DFT results

Crystal & Symmetry & System & Functional & Remark & Result \\
\hline
wurtzite-type GaN with zinc substituted on 8.33% and tin on 8.33% of the cation sites & - & no applied stress, one quasirandom Ga$_{40}$Zn$_{4}$Sn$_{4}$N$_{48}$ supercell, single-domain homogeneous reversal by way of the h-BN-type structure & r2SCAN+rVV10 & not checked against measurements & energy barrier for polarization reversal 422.8 meV per formula unit; reaction energy of polarization switching, E$_{final}$ − E$_{initial}$, without dopant rearrangement 1.3 meV per formula unit; P$_{s}$ = ΔP/2 along the c axis 130.7 μC/cm2 \\
initially bare Rh(111), after adsorbing 5.4 Br per nm² & - & reaction Br(g) → Br(surface), 0.75 nm² cell & rev-vdW-DF2//r2SCAN+rVV10 & r2SCAN+rVV10 missed its lab check; r2SCAN+rVV10's magnetism here may be an artefact & avg. reaction energy, zero to current coverage -3.32 eV \\
Si & - & N$_{\mathrm{Si}}$–C$_{\mathrm{Si}}$ center, net spin moment: 1 μB for charge 0, 0 μB for charge -1 & r²SCAN & such values missed their lab check & structural relaxation energy of the q = 0 state from the atomic positions of the q = -1 state 0.08 eV; S (q = 0, from the q = -1 geometry) 2.3; ħΩ (charge 0, 0/-1 configuration coordinate) 34 meV; structural relaxation energy of the q = -1 state from the atomic positions of the q = 0 state 0.09 eV; S (q = -1, from the q = 0 geometry) 2.4; ħΩ (charge -1, 0/-1 configuration coordinate) 36 meV \\
bare β-Ga2O3(010) & - & O atom (bonded to C, and to Ga of the surface; accepting an H bond from O) of intact adsorbed hexafluoroacetylacetone (enol), coverage 0.73 per nm² & HSE06 ΔSCF on r2SCAN+rVV10 geometries & not checked against measurements; the surface is metastable, as it has a lower form; at best metastable, as a reacted form is lower; a bond of the surface opens & core-level O 1s binding-energy shift relative to O bonded to C in gaseous Hhfac -0.55 eV \\
wurtzite-type GaN with magnesium substituted on 8.33% and tin on 8.33% of the cation sites & - & no applied stress, one quasirandom Ga$_{40}$Mg$_{4}$Sn$_{4}$N$_{48}$ supercell, single-domain homogeneous reversal by way of the h-BN-type structure & r2SCAN+rVV10 & - & cell volume per cation at the saddle point 22.80 Å3; c/a ratio at the transition state 1.397; theoretical energy band gap (at the transition state) 1.38 eV \\
O interstitial at the a-SiO$_{2}$/a-InGaZnO$_{4}$ interface, structural model 2 & - & 6.3 Å into the amorphous InGaZnO4 from interface 2, bonded to 1 Ga + 1 In + 1 Zn at charge +2, bonded to 1 Ga + 1 In + 1 Zn at charge -2 & HSE06 & one site in one model; a metastable level; the defect moves or rebonds away from this site; not converged with the cell's size; its depth differs with its charge; this method missed its lab check & ε$_{vert}$(-1→-2) − E$_{VBM}$(a-InGaZnO$_{4}$) 3.08 eV; structural relaxation energy after vertical charging, q = -1 to q = -2 1.71 eV; ε$_{vert}$(-2→-1) − E$_{VBM}$(a-InGaZnO$_{4}$) 0.41 eV; structural relaxation energy after vertical charging, q = -2 to q = -1 0.96 eV; ΔQ = (Σ m$_{i}$ ΔR_i²)^½ between charge states -1 and -2 4.0 amu^½ Å \\
AlN & - & Sc$_{\mathrm{Al}}$–Li$_{\mathrm{Al}}$ center, charge -1, spin 1/2, about Cs symmetry, nucleus: Li with 4 N at 1.95 to 2.29 Å, part of the defect, 2.29 Å from the atom with the most spin & DD-PBE0 on HSE06 geometries & - & contact hyperfine coupling to the lithium-7 nucleus -7.48 MHz; lithium-7 axial hyperfine parameter (A∥ − a$_{iso}$)/2 2.60 MHz; ⁷Li quadrupolar coupling constant C$_{Q}$ -0.39 MHz; integrated spin magnetization in the atom's Voronoi volume 0.017 electrons \\
TaSi$_{2}$ & P6$_{2}$22, hexagonal & migration of the Pd interstitial & RPBE on r2SCAN geometries & not checked against measurements & energy barrier for migration parallel to [100] 1.35 eV; migration energy for three-dimensional diffusion 1.63 eV; dissolution energy of Pd at the rate-limiting saddle point (reference: bulk palladium) 4.29 eV \\
α-cristobalite SiO2(101) with 4.9 NH2 per nm² & - & etch step (*O)3Si(NH2) + H2O(g) → (*O)3Si(OH) + NH3(g) (H2O replacing NH2), 1.63 nm² cell & r2SCAN+rVV10 & the surface is metastable, as it has a lower form & vacuum-aligned HOMO level of the starting slab -5.93 eV; lowest unoccupied level of the slab relative to the vacuum level before reaction -0.50 eV; vacuum-referenced energy of the slab's highest occupied state after reaction and desorption of any volatile product -5.76 eV; E$_{LUMO}$ of the reacted slab (E$_{vac}$ = 0, any gas product removed) -0.65 eV \\
interstitial W in amorphous Si$_{3}$N$_{4}$ & - & charge 0 e, most stable site in each amorphous cell, cell-averaged & r²SCAN & a learned potential made the glass; the guest binds to a flaw of the glass in some cells & q$_{Bader}$(W) 1.09 e; total spin moment of the cell 1 Bohr magnetons \\
reaction NiCp(NO)* → Ni(NO)* + (Cp)* on Ni-terminated δ-Ni2Si(100) (axes b < a < c) precovered with 4.8 I per nm² & - & 1.05 nm² surface supercell & RPBE//rev-vdW-DF2 & the saddle has no imaginary mode on a rigid slab & E$_{TS}$ relative to the gas-phase reactant 1.67 eV \\
aqueous half-reaction [WOF2(OH)2]⁻ + H2O + e⁻ ⇌ [WF2(OH)4]²⁻ & - & - & PBE0-D3(BJ)/SMD//B3LYP-D4 with no outer waters and a literature proton hydration energy & the same calculation in ωB97M-V/SMD missed its lab check; the method's mean absolute error on like measurements is 0.38 V & E° vs SHE -1.87 V \\
baddeleyite (ZrO$_{2}$) & - & Ti$_{\mathrm{Zr}}$–Si$_{\mathrm{Zr}}$ center, charge -1, spin 1/2, about C1 symmetry, nucleus: Si with 4 O at 1.64 to 1.71 Å and 1 Ti at 2.84 Å, part of the defect, 2.84 Å from the atom with the most spin & DD-PBE0 on HSE06 geometries & - & integrated spin magnetization in the atom's Voronoi volume 0.001 electrons \\
CH$_{3}$CH$_{2}$NHCH$_{3}$(ads) → CH$_{3}$CHNHCH$_{3}$(ads) + H(ads) on CoSi$_{2}$(110) with mixed Co/Si termination & - & - & harmonic transition-state theory on r2SCAN+rVV10//rev-vdW-DF2 & the same calculation in rev-vdW-DF2 missed its lab check on barriers & log10 of the rate constant of the forward reaction in s⁻¹ at 200 °C 4.9; log10 of the rate constant of the forward reaction in s⁻¹ at 300 °C 6.2; log10 of the rate constant of the forward reaction in s⁻¹ at 400 °C 7.1; lg(k$_{rev}$/s⁻¹) at 300 °C, site-normalised, unit coverages 3.5; log10 of the reactive sticking coefficient at 300 °C -0.3 \\
amorphous gallium-zinc oxide (5:1 Ga:Zn) & - & Ga atom (bonded to 4 O; 2.32 Å from the defect) at an O vacancy with two H 2.7 and 4.2 Å away (charge +2; as one H on metal and a hydroxyl; the missing O was bonded to 3 Ga; the metals nearest to the vacant site are Ga at 2.0 Å, Ga at 2.1 Å, Ga at 2.4 Å, Ga at 2.8 Å and Ga at 3.4 Å) & r²SCAN & not checked against measurements; a learned potential made the glass; without the cell's charged background, about 0.2 eV higher per unit of positive charge; with the core hole its sign may differ & Ga 1s binding energy shift without final-state effects, relative to the Ga average in the defect-free film 0.64 eV; initial-state gallium 1s core-electron binding energy minus that of the same atom without the defect 0.29 eV \\
4H-SiC & - & missing C atom next to vanadium replacing Si, 4H polytype, charge 0, spin 1/2, on the hexagonal site of C and the hexagonal site of Si, about Cs symmetry, nucleus: C with 3 Si at 1.86 to 1.89 Å and 1 V at 2.05 Å, 2.05 Å from the atom with the most spin & HSE06 & - & isotropic HFCC for ¹³C -18.0 MHz; dipolar part of the ¹³C hyperfine interaction, (A∥ − A$_{iso}$)/2 -0.62 MHz; integrated spin magnetization in the atom's Voronoi volume -0.018 electrons; s contribution to the site's PAW-sphere spin magnetisation -0.003 electrons; PAW-sphere p spin population of the atom -0.016 electrons \\